| Compound | System | Theory | Remark | Conduction band minimum below the vacuum level [eV] |
|---|---|---|---|---|
| Ba₂SnGeS₄ | 2D slab | DFT-PBEsol | doubtful | 2.28 |
| WMoS₄ | 2D slab, +1.5% uniaxial strain in its plane, at right angles to a shortest lattice vector | DFT-r2SCAN | - | 4.35 |
| In₆Se₅S | 2D slab | HSE06@PBE | doubtful | 4.22 |
| ScGe₂SbS₅ | 2D slab, +1.5% biaxial strain in its plane | DFT-PBEsol | doubtful | 5.73 |
| MnBi₂S₄ | 2D slab | DFT (LDA) | - | 5.05 |
| GaS | 2D slab, +3% biaxial strain in its plane | DFT-PBEsol | - | 4.29 |
| BiSnSbS₄ | 2D slab | DFT-r2SCAN | doubtful | 5.06 |
| Ge₄P₂BrCl | 2D slab, +6% uniaxial strain in its plane, at right angles to a shortest lattice vector | DFT (LDA) | doubtful | 4.58 |
| Sn₃Se₄S₂ | 2D slab, -2% uniaxial strain in its plane, at right angles to a shortest lattice vector | DFT-r2SCAN | - | 5.21 |
| TiSSe | 2D slab, on the lattice of HfSSe | DFT (LDA) | doubtful | 5.50 |
| WTe₂ | 2D slab | HSE06@PBE | doubtful: the step to a band edge, which was taken from another method's bands, may not hold here | 3.09 |
| Bi₂Se₂Te | 2D slab | DFT-HSE06 | - | 4.54 |